DFT results

HSE06 hybrid DFT gives cubic indium sesquioxide (+1.5% biaxial strain in the (111) plane, other dimensions held) a theoretical band gap of 2.38 eV. Experimentally, unstrained In2O3 (cubic, Ia-3) has a band gap of 2.8 eV. PET-OMat-S (machine-learned potential) predicts that Al₂CoCuIr₂ (P4mm) has a volume per atom of 12.9 Å³ per atom. PET-OMAD-S (machine-learned potential) gives Pb7SnS6Se2 (C2/m) (-1% biaxial strain in the (100) plane) a strain energy E_s of 0.935 meV atom⁻¹ and a mean in-plane stress σ_∥ (positive = tensile) of -0.560 GPa. r2SCAN meta-GGA predicts that ordered Cd₀.₈Hg₀.₂S (R3̄m) has a heat of formation of -0.57 eV per atom. DFT (PBEsol) gives Pb₄S₄SeZn (P1) a heat of formation of -0.52 eV per atom. rev-vdW-DF2 gives ordered AlSe₀.₅S₀.₅ (R3m) a hole effective mass m_h* harmonically averaged over directions of 0.497 mₑ, a Hill shear modulus of 19.31 GPa, a VRH Young's modulus of 48.33 GPa, a single-crystal elastic constant C11 of 100.8 GPa and a single-crystal elastic constant C12 of 26.78 GPa. HSE06 hybrid DFT predicts that CoNi₃ (P6̄m2) (+1.5% biaxial strain in the (0001) plane, other dimensions held) (remark: doubtful: the average over energy may be far from the value at the Fermi level itself, and can even change the other way) has a density of states within about 0.2 eV of the Fermi energy of 0.461 states/eV per atom. r2SCAN meta-GGA gives wurtzite ZnS (P63mc) (started as wurtzite) a total energy with respect to the P3m1 structure of 2.18 meV atom⁻¹. PET-OMAD-S (machine-learned potential) predicts that CuInSn (Fmm2) has a Hill shear modulus of 19.29 GPa, a VRH Young's modulus of 52.60 GPa, a maximum zone-centre vibrational frequency of the computational cell of 171.2 cm-1, a total energy with respect to the P42/mmc-ordered phase of -0.002 meV atom⁻¹, a ν_H of 0.363 and a polycrystalline longitudinal sound velocity of 3.388 km s⁻¹. DFT-LDA predicts that Cr3Ir (Pm-3n) (at 10 GPa) has a theoretical band gap of 0.00 eV. Measurements on Cr3Ir (Pm-3n) at ambient pressure find a band gap of 0 eV (a metal, no gap). HSE06 hybrid DFT predicts that Ru₅SiSn₂ (Fmmm) (on the lattice of Fe5Sn2Si) has a theoretical band gap of 0.00 eV. DFT (PBEsol) gives AuCu3-type In₃Tm a heat of formation of -0.43 eV per atom.